First-principles data

Compound	Space group	Theory	Remark	Result
Cr6C	C2/m	DFT-r2SCAN	-	max. atomic moment 2.42 μB; magnetization 0.00 T; magnitude of the spin polarization at the Fermi level 0.00 %
RuSb2O6	P42/mnm	DFT-r2SCAN	the magnetic order is undecided	max. atomic moment 0.14 μB; magnetization 0.02 T; magnitude of the spin polarization at the Fermi level 86 %
LuCr4Si2	Pnnm	DFT-r2SCAN	-	max. atomic moment 2.40 μB; magnetization 0.00 T; magnitude of the spin polarization at the Fermi level 0.00 %; energy of the lowest non-ferromagnetic order relative to the ferromagnetic state -424.2 meV per magnetic atom
Sc₂MoFe₃	R3̄m, No. 166	DFT-r2SCAN	-	max. atomic moment 2.39 μB; magnetization 0.00 T; magnitude of the spin polarization at the Fermi level 0.00 %; energy of the lowest non-ferromagnetic order relative to the ferromagnetic state -91 meV per magnetic atom
Ti₂MoCr	P4/nmm, No. 129	DFT-r2SCAN	the magnetic order is undecided	max. atomic moment 2.76 μB; magnetization 0.00 T; magnitude of the spin polarization at the Fermi level 0.00 %; energy of the lowest non-ferromagnetic order relative to the ferromagnetic state -329 meV per magnetic atom
CaAuGaO₄	R3m, No. 160	DFT-r2SCAN	-	max. atomic moment 0.42 μB; magnetization 0.00 T; magnitude of the spin polarization at the Fermi level 0.00 %; energy of the lowest non-ferromagnetic order relative to the ferromagnetic state -11 meV per magnetic atom
K₃Li₂Ti₂F₁₁	C2/m, No. 12	r2SCAN+U	-	max. atomic moment 0.70 μB; magnetization 0.00 T
HfMn₂C₂	P1̄, No. 2	DFT-r2SCAN	the magnetic order is undecided	max. atomic moment 2.71 μB; magnetization 0.99 T; magnitude of the spin polarization at the Fermi level 8 %; energy of the lowest non-ferromagnetic order relative to the ferromagnetic state 0.0 meV per magnetic atom
Ta3Te5	C2/m	r2SCAN+rVV10	-	max. atomic moment 0.22 μB; magnetization 0.00 T; magnitude of the spin polarization at the Fermi level 0.00 %; energy of the lowest non-ferromagnetic order relative to the ferromagnetic state -4 meV per magnetic atom
Cr2ZrSe5	C2/m	r2SCAN+rVV10	the magnetic order is undecided	max. atomic moment 2.84 μB; magnetization 0.00 T; energy of the lowest non-ferromagnetic order relative to the ferromagnetic state -15.7 meV per magnetic atom
TiMn₂Rh	P4/mmm, No. 123	DFT-r2SCAN	-	max. atomic moment 3.75 μB; magnetization 0.31 T; magnitude of the spin polarization at the Fermi level 11 %
AgRuTaO₅	P2₁/c, No. 14	DFT-r2SCAN	-	max. atomic moment 0.94 μB; magnetization 0.00 T; magnitude of the spin polarization at the Fermi level 0.00 %; energy of the lowest non-ferromagnetic order relative to the ferromagnetic state -76 meV per magnetic atom